Computed values

| Compound | Space group | Method | Result |
|---|---|---|---|
| CaHgI4 | P2/m, no. 10 | r2SCAN+rVV10 | theoretical layer band gap 1.66 eV; theoretical layer least direct gap 1.80 eV; theoretical layer band gap with spin-orbit coupling 1.54 eV |
| ZrNCl | Pmmn | HSE06 | theoretical layer band gap 2.93 eV |
| Te3SeO8 | P-1 | HSE06 | theoretical layer band gap 4.07 eV |
| Au$_{2}$SeBr$_{3}$ | #2 | HSE06 | theoretical layer band gap 1.05 eV |
| bismuth iodide BiI$_{3}$ | #148 | HSE06 | theoretical layer band gap 3.27 eV |
| platinum vanadium telluride PtVTe$_{4}$ | #12 | r2SCAN+rVV10 | theoretical layer band gap 0.00 eV |
| gold rhodium fluoride AuRhF$_{6}$ | #12 | HSE06 | theoretical layer band gap 0.82 eV |
| SrLiTeI | #166 | HSE06 | theoretical layer band gap 3.63 eV |
| C$_{5}$H$_{4}$N$_{2}$O$_{4}$Zn | #14 | HSE06 | theoretical layer band gap 4.86 eV |
| BiSbO$_{3}$ | #58 | HSE06 | theoretical layer band gap 4.39 eV |
| Mg5O4(OH)2 | P-3m1 | HSE06 | theoretical layer band gap 3.82 eV |
| calcium tin phosphide CaSn$_{2}$P$_{2}$ | #194 | HSE06 | theoretical layer band gap 1.67 eV |
| VOSe | #156 | r2SCAN+rVV10 | theoretical layer band gap 0.00 eV |
| Ag2IrCl6 | R-3, no. 148 | r2SCAN+rVV10 | theoretical layer band gap 0.00 eV; theoretical layer gap of one spin 2.68 eV |
| SnTeSe$_{4}$ | #10 | r2SCAN+rVV10 | theoretical layer band gap 0.56 eV; theoretical layer least direct gap 0.99 eV; theoretical layer band gap with spin-orbit coupling 0.57 eV |
| ScOBr | Pmmn | HSE06 | theoretical layer band gap 4.81 eV |
| Ba3ZnGa | Cmcm | r2SCAN+rVV10 | theoretical layer band gap 0.00 eV |
| Bi$_{2}$Pb$_{2}$Se$_{2}$S$_{3}$ | #164 | HSE06 | theoretical layer band gap 1.27 eV |
| C$_{6}$H$_{4}$CuN$_{5}$ | #2 | HSE06 | theoretical layer band gap 3.06 eV |
| gallium bromide GaBr | #12 | HSE06 | theoretical layer band gap 1.46 eV |
| CaZn2(BO3)2 | P-3 | HSE06 | theoretical layer band gap 5.50 eV |
| PdSeO3 | C2/m | HSE06 | theoretical layer band gap 1.94 eV |
| SrTe$_{2}$F$_{10}$ | #15 | HSE06 | theoretical layer band gap 6.93 eV |
| B$_{2}$S$_{3}$ | #14 | r2SCAN+rVV10 | theoretical layer band gap 3.06 eV |